Calculations on Re on Zn's site in zinc-blende ZnS (F-43m) (with the pure elements as reservoirs) with hybrid DFT (HSE06) (remark: a hybrid suits this metal reservoir poorly; not checked against measurements) yield a formation energy with the Fermi level at midgap of 4.13 eV, a favoured charge state with the Fermi energy at the middle of the band gap of 1 e, a defect formation energy ΔHD,q (q = +3, EF = EV) of 1.60 eV, a defect formation energy ΔHD,q (q = +2, EF = EV) of 1.74 eV, a defect formation energy ΔHD,q (q = +1, EF = EV) of 2.44 eV and a defect formation energy ΔHD,q (q = 0, EF = EV) of 4.68 eV.

With r2SCAN with HSE06 band edges, we obtain for Ru replacing Mg (Ru(Mg)) in ordered Mg₀.₁₂₅Zn₀.₈₇₅Se (F4̄3m, cubic) (an ordered alloy, with the pure elements as reservoirs) (remark: not checked against measurements) a formation energy with the Fermi level at midgap of 4.47 eV and a favoured charge state with the Fermi energy at the middle of the band gap of 0.00 e.

With r2SCAN+rVV10 with HSE06 band edges, we obtain for Pt in an interstitial position (Ptᵢ) in ordered In₀.₇₅Al₀.₂₅As (P4̄3m, cubic) (an ordered alloy, with the pure elements as reservoirs) (remark: a lower state may be missing; not checked against measurements) a formation energy with the Fermi level at midgap of 1.34 eV and a favoured charge state with the Fermi energy at the middle of the band gap of 0.00 e.

With r2SCAN with HSE06 band edges, we obtain for Ba replacing Ta (Ba(Ta)) in Aurivillius-phase SrBi₂Ta₂O₉ (Cmc2₁, orthorhombic) (with the pure elements as reservoirs) (remark: not converged with the cell's size; not checked against measurements) a formation energy with the Fermi level at midgap of 7.53 eV and a favoured charge state with the Fermi energy at the middle of the band gap of -3 e.

With rev-vdW-DF2 with HSE06 band edges, we obtain for Ir replacing Ga (Ir(Ga)) in ordered Ga₀.₈₇₅Al₀.₁₂₅As (F4̄3m, cubic) (an ordered alloy, on the 4a site with 4 As neighbours at a mean 2.46 Å, with the pure elements as reservoirs) (remark: not checked against measurements) a formation energy with the Fermi level at midgap of 2.22 eV and a favoured charge state with the Fermi energy at the middle of the band gap of 0.00 e.

With rev-vdW-DF2 with HSE06 band edges, we obtain for Sr replacing Mg (Sr(Mg)) in ordered Mg₀.₂₅Zn₀.₇₅Se (P4̄3m, cubic) (an ordered alloy, with the pure elements as reservoirs) (remark: not converged with the cell's size; not checked against measurements) a formation energy with the Fermi level at midgap of 0.01 eV and a favoured charge state with the Fermi energy at the middle of the band gap of 0.00 e.

With rev-vdW-DF2 with HSE06 band edges, we obtain for Mn in an interstitial position (Mnᵢ) in Si₂CN₄ (Aea2, orthorhombic) (with the pure elements as reservoirs) (remark: a lower state may be missing; not checked against measurements) a formation energy with the Fermi level at midgap of 2.21 eV and a favoured charge state with the Fermi energy at the middle of the band gap of 0.00 e.

Calculations on Ru in an interstitial position (Ruᵢ) in ordered Mg₀.₇₅Cd₀.₂₅Te (P4̄3m, cubic) (an ordered alloy, with the pure elements as reservoirs) with r2SCAN+rVV10 with HSE06 band edges (remark: a lower state may be missing; not checked against measurements) yield a formation energy with the Fermi level at midgap of 3.14 eV and a favoured charge state with the Fermi energy at the middle of the band gap of 1 e.

Calculations on Rh replacing Al (Rh(Al)) in ordered Ga₀.₂₅Al₀.₇₅P (P4̄3m, cubic) (an ordered alloy, with the pure elements as reservoirs) with r2SCAN with HSE06 band edges (remark: not checked against measurements) yield a formation energy with the Fermi level at midgap of 2.46 eV and a favoured charge state with the Fermi energy at the middle of the band gap of 0.00 e.

Calculations on Sn replacing Ga (Sn(Ga)) in ordered Ga₀.₇₅Al₀.₂₅P (P4̄3m, cubic) (an ordered alloy, with the pure elements as reservoirs) with r2SCAN with HSE06 band edges (remark: not checked against measurements) yield a formation energy with the Fermi level at midgap of 1.28 eV and a favoured charge state with the Fermi energy at the middle of the band gap of 1 e.

With hybrid DFT (HSE06), we obtain for Li in an interstitial position (Liᵢ) in 2H-MoSe₂ (P6₃/mmc, hexagonal) (with the pure elements as reservoirs) (remark: a lower state may be missing; not checked against measurements) a formation energy with the Fermi level at midgap of -0.74 eV, a favoured charge state with the Fermi energy at the middle of the band gap of 1 e and a defect formation energy ΔHD,q (q = +1, EF = EV) of -1.45 eV.

With r2SCAN with HSE06 band edges, we obtain for Rh replacing Li (Rh(Li)) in LiNbO3-type LiTaO₃ (with the pure elements as reservoirs) (remark: not checked against measurements) a formation energy with the Fermi level at midgap of 3.21 eV and a favoured charge state with the Fermi energy at the middle of the band gap of 2 e.

With r2SCAN+rVV10 with HSE06 band edges, we obtain for Er replacing Al (Er(Al)) in ordered AlSb₀.₇₅As₀.₂₅ (P4̄3m, cubic) (an ordered alloy, with the pure elements as reservoirs) (remark: the guest's 4f shell is frozen; not checked against measurements) a formation energy with the Fermi level at midgap of -0.31 eV and a favoured charge state with the Fermi energy at the middle of the band gap of 0.00 e.

With hybrid DFT (HSE06), we obtain for Ce replacing Ga (Ce(Ga)) in CuAu-ordered Ga₀.₅Al₀.₅As (P4̄m2, tetragonal) (an ordered alloy, with the pure elements as reservoirs) (remark: a hybrid suits this metal reservoir poorly; not checked against measurements) a formation energy with the Fermi level at midgap of -0.71 eV, a favoured charge state with the Fermi energy at the middle of the band gap of 0.00 e and a defect formation energy ΔHD,q (q = 0, EF = EV) of -0.71 eV.

Calculations on Ag replacing Al (Ag(Al)) in ordered Ga₀.₁₂₅Al₀.₈₇₅N (Cm, monoclinic) (an ordered alloy, on the 2a site with 4 N neighbours at a mean 1.90 Å, with the pure elements as reservoirs) with r2SCAN with HSE06 band edges (remark: not converged with the cell's size; not checked against measurements) yield a formation energy with the Fermi level at midgap of 7.52 eV and a favoured charge state with the Fermi energy at the middle of the band gap of -1 e.

Calculations on P in an interstitial position (Pᵢ) in CdTe (cadmium telluride) (with the pure elements as reservoirs) with hybrid DFT (HSE06) (remark: a lower state may be missing; not checked against measurements) yield a formation energy with the Fermi level at midgap of 2.74 eV, a favoured charge state with the Fermi energy at the middle of the band gap of 1 e, a defect formation energy ΔHD,q (q = +3, EF = EV) of 1.94 eV, a defect formation energy ΔHD,q (q = +1, EF = EV) of 1.95 eV, a defect formation energy ΔHD,q (q = 0, EF = EV) of 2.86 eV and a defect formation energy ΔHD,q (q = -1, EF = EV) of 3.96 eV.

Calculations on Re on In's site in zinc-blende InSb (F-43m) (with the pure elements as reservoirs) with hybrid DFT (HSE06) (remark: an unsure finite-size correction; a hybrid suits this metal reservoir poorly; not checked against measurements) yield a formation energy with the Fermi level at midgap of 3.54 eV, a favoured charge state with the Fermi energy at the middle of the band gap of 0.00 e, a defect formation energy ΔHD,q (q = +1, EF = EV) of 3.51 eV and a defect formation energy ΔHD,q (q = 0, EF = EV) of 3.54 eV.

Calculations on W replacing Mg (W(Mg)) in MgAl₂O₄ spinel (Fd3̄m, cubic) (with the pure elements as reservoirs) with r2SCAN with HSE06 band edges (remark: not checked against measurements) yield a formation energy with the Fermi level at midgap of 6.20 eV and a favoured charge state with the Fermi energy at the middle of the band gap of 2 e.

With rev-vdW-DF2 with HSE06 band edges, we obtain for Co in an interstitial position (Coᵢ) in ordered Hf₀.₅Zr₀.₅O₂ (P1̄, triclinic) (an ordered alloy, with the pure elements as reservoirs) (remark: a lower state may be missing; not checked against measurements) a formation energy with the Fermi level at midgap of 2.21 eV and a favoured charge state with the Fermi energy at the middle of the band gap of 2 e.

With r2SCAN with HSE06 band edges, we obtain for Cr replacing Al (Cr(Al)) in ordered In₀.₂₅Al₀.₇₅P (P4̄3m, cubic) (an ordered alloy, with the pure elements as reservoirs) (remark: not checked against measurements) a formation energy with the Fermi level at midgap of 1.81 eV and a favoured charge state with the Fermi energy at the middle of the band gap of 0.00 e.

With r2SCAN with HSE06 band edges, we obtain for Ar in an interstitial position (Arᵢ) in rhombohedral LaAlO₃ (with the pure elements as reservoirs) (remark: a lower state may be missing; not checked against measurements) a formation energy with the Fermi level at midgap of 10.67 eV and a favoured charge state with the Fermi energy at the middle of the band gap of 0.00 e.

Calculations on interstitial Co in hexagonal La2O3 (P-3m1) (with the pure elements as reservoirs) with rev-vdW-DF2 with HSE06 band edges (remark: a lower state may be missing; not checked against measurements) yield a formation energy with the Fermi level at midgap of 3.01 eV and a favoured charge state with the Fermi energy at the middle of the band gap of 1 e.

Calculations on Sc replacing As (Sc(As)) in monoclinic As₂Se₃ (P2₁/c, monoclinic) (on the 4e site with 3 Se neighbours at a mean 2.42 Å, with the pure elements as reservoirs) with hybrid DFT (HSE06) (remark: a hybrid suits this metal reservoir poorly; not checked against measurements) yield a formation energy with the Fermi level at midgap of -3.31 eV, a favoured charge state with the Fermi energy at the middle of the band gap of 0.00 e, a defect formation energy ΔHD,q (q = +2, EF = EV) of -3.84 eV, a defect formation energy ΔHD,q (q = 0, EF = EV) of -3.31 eV and a defect formation energy ΔHD,q (q = -1, EF = EV) of -1.43 eV.

Calculations on Cd replacing Zn (Cd(Zn)) in ZnTe (zinc telluride) (with the pure elements as reservoirs) with r2SCAN+rVV10 with HSE06 band edges (remark: not checked against measurements) yield a formation energy with the Fermi level at midgap of 0.14 eV and a favoured charge state with the Fermi energy at the middle of the band gap of 0.00 e.

With rev-vdW-DF2 with HSE06 band edges, we obtain for Se on F's site in alpha-AlF3 (R-3c) (with the pure elements as reservoirs) (remark: not checked against measurements) a formation energy with the Fermi level at midgap of 7.68 eV and a favoured charge state with the Fermi energy at the middle of the band gap of 0.00 e.

With rev-vdW-DF2 with HSE06 band edges, we obtain for Ru in an interstitial position (Ruᵢ) in ordered In₀.₂₅Al₀.₇₅As (P4̄3m, cubic) (an ordered alloy, with the pure elements as reservoirs) (remark: a lower state may be missing; not checked against measurements) a formation energy with the Fermi level at midgap of 2.73 eV and a favoured charge state with the Fermi energy at the middle of the band gap of 0.00 e.

Calculations on Li replacing Bi (Li(Bi)) in BiSbTe₃ (P2/m, monoclinic) (an ordered alloy, with the pure elements as reservoirs) with r2SCAN+rVV10 with HSE06 band edges (remark: an unsure finite-size correction; not checked against measurements) yield a formation energy with the Fermi level at midgap of -1.13 eV and a favoured charge state with the Fermi energy at the middle of the band gap of -2 e.

With r2SCAN+rVV10 with HSE06 band edges, we obtain for As replacing Se (As(Se)) in ordered Mg₀.₅Zn₀.₅Se (P4̄m2, tetragonal) (an ordered alloy, with the pure elements as reservoirs) (remark: not checked against measurements) a formation energy with the Fermi level at midgap of 2.38 eV and a favoured charge state with the Fermi energy at the middle of the band gap of -1 e.

Calculations on Ca replacing Zn (Ca(Zn)) in ZnSe (zinc selenide) (with the pure elements as reservoirs) with hybrid DFT (HSE06) (remark: not checked against measurements) yield a formation energy with the Fermi level at midgap of -1.33 eV, a favoured charge state with the Fermi energy at the middle of the band gap of 0.00 e and a defect formation energy ΔHD,q (q = 0, EF = EV) of -1.33 eV.

With r2SCAN+rVV10 with HSE06 band edges, we obtain for C in an interstitial position (Cᵢ) in ordered GeSe₀.₂₅S₀.₇₅ (P1̄, triclinic) (an ordered alloy, with the pure elements as reservoirs) (remark: a lower state may be missing; not checked against measurements) a formation energy with the Fermi level at midgap of 2.85 eV and a favoured charge state with the Fermi energy at the middle of the band gap of -2 e.

With r2SCAN+rVV10 with HSE06 band edges, we obtain for K replacing Mo (K(Mo)) in 2H-MoTe₂ (with the pure elements as reservoirs) (remark: not checked against measurements) a formation energy with the Fermi level at midgap of 3.83 eV and a favoured charge state with the Fermi energy at the middle of the band gap of -1 e.

Calculations on Cd replacing Ba (Cd(Ba)) in rhombohedral BaTiO₃ (with the pure elements as reservoirs) with r2SCAN with HSE06 band edges (remark: not checked against measurements) yield a formation energy with the Fermi level at midgap of 5.33 eV and a favoured charge state with the Fermi energy at the middle of the band gap of 0.00 e.